First-principles data

Formula  Space group  Case  Functional  Mean atomic volume [Å³/atom]
WMoS2Se2  Cm  -  LDA  18
In2NAs  P-4m2  -  PBE+D3  22
Ba2SrPbHf4O12  I4/mmm  -  PET-OMat-S (machine-learned potential)  15
PtNi3GeSi3  Pm  -1.5% uniaxial deformation along [100]  LDA  13